Calculations on a Cl–La defect pair (Cl(O)–La(Zr)) in m-zirconia (charge +2, on the O site with 3 Zr at 2.05 to 2.16 Å, atom: Cl with 2 O at 1.81 to 2.05 Å, 3 Zr at 2.51 to 3.23 Å and 1 La at 2.85 Å, part of the defect) with r2SCAN ΔSCF (remark: such values missed their lab check, which had only other elements) yield a ΔE_B(Cl 2p) relative to Cl_O (q = +1) of 2.02 eV, an initial-state term of ΔE_B(Cl 2p) (reference: Cl on the O site, defect charge +1) of 2.53 eV and a final-state component of the Cl 2p CLS (vs. Cl_O with q = +1) of -0.51 eV.

Calculations on a Ca–Cl defect pair (Ca(Al)–Cl(O)) in α-alumina (space group R-3c, rhombohedral) (charge 0, atom: Cl with 3 Al at 2.13 to 2.24 Å, 1 Ca at 2.49 Å and 5 O at 2.70 to 2.73 Å, part of the defect) with PBEsol ΔSCF on r2SCAN geometries (remark: such values missed their lab check, which had only other elements) yield a ΔE_B(Cl 2p) relative to Cl_O (q = +1) of -0.79 eV.